Computed values

When Zn2Si (I4_1/amd) (with the lattice vectors of Zn2Ge) is calculated with GGA-PBEsol, the avg. NN distance rNN is 2.724 angstrom and the average distance from the Si site to its 16 nearest neighbors is 3.054 angstrom.

We ran MACE-MPA-0 (machine-learned potential) on BaGeO3 (Amm2) (with the lattice vectors of BaSiO3) and found that its G_VRH is 43.31 GPa, its Young's modulus (Voigt–Reuss–Hill average) is 114.0 GPa, its Poisson's ratio (Hill) is 0.316, its longitudinal sound velocity vl (polycrystalline) is 5.118 km/s, its transverse elastic wave velocity in the polycrystal is 2.656 km/s and its θD from elastic constants is 367.6 K.